DFT results

Crystal & Space group & Method & Remark & Energy of mixing from Li2O and Li2Se in the Fm-3m structure [meV/atom] \\
\hline
Li$_{8}$Se$_{3}$O & Pm$\bar{3}$m & DFT (PBEsol) & doubtful: the cell and its end members may not have kept one structure & 112.0 \\